First-principles data

According to r2SCAN meta-GGA, the point defect Cl$_{P}$ in P1 Pd5 Zn1 (P4/mmm) (1 in 4) has an electronic DOS in a window of about ±0.4 eV centered on the Fermi energy of 0.370 states/eV per atom.
According to DFT (PBEsol), zinc tungstate (ZnWO$_{4}$) (P2/c) (remark: doubtful) has a hole conductivity effective mass (directional harmonic mean) of 1.558 mₑ.
At the rev-vdW-DF2 level, Ca1 La2 Zn1(110) surface (P4mm) (5.2 Å film) shows an electronic DOS in a window of about ±0.2 eV centered on the Fermi energy of 1.361 states/eV per atom.
According to r2SCAN meta-GGA, Ca1 Nb1 Ru3 Ta1 (I4/mmm) has a formation enthalpy of -0.29 eV per atom.
According to DFT (PBEsol), CaAg2Sn2 (Fmmm) has a V/N of 23.8 Å^3/atom.
At the HSE06 hybrid DFT level, a neutral S-on-Se antisite (site 1 of 7) in Cd6Zn2SSe7 (P3m1) (48-atom cell) shows a computed maximum gap around the Fermi energy of 1.584 eV and a computed highest occupied to lowest unoccupied eigenvalue gap of 1.584 eV.
At the DFT (PBEsol) level, the (010) surface of PdAu4Al (Amm2) (6.0 Å film) shows a surface formation energy of 1.37 J/m2.
According to r2SCAN meta-GGA, the point defect Vac$_{Ag}^{×}$ (site 3 of 3) in Ag5 Bi1 Sc6 (Immm) (24-atom cell) has an electronic DOS in a window of about ±0.4 eV centered on the Fermi energy of 0.938 states/eV per atom.
At the HSE06 hybrid DFT level, Sb3 Y2 Zr1(110) surface (I4/mmm) (12.0 Å film) (remark: doubtful: it includes the strain energy of another functional's geometry) shows a surface formation energy of 0.50 J/m2.
According to DFT-LDA, Hf1 Sb1 Y1 (P4/nmm) (remark: without LO-TO splitting) has an ω$_{max}$(Γ) of 189 cm^-1.
According to DFT (PBEsol), Cd2 Hg2 S5 Zn1(010) surface (Cm) (4.1 Å film) has a surface formation energy of 0.29 J/m2.
At the r2SCAN meta-GGA level, Hf substituting for Ti (site 1 of 3) in TaTi5C4Si2 (P-3m1) (1 in 20) shows a lattice parameter a of 3.090 Å, a c-axis length of 17.80 Å, a mean dopant–neighbour distance over the 3 closest atoms of 2.196 Å and a ΔV$_{atom}$/V$_{atom}$ of 0.877 %.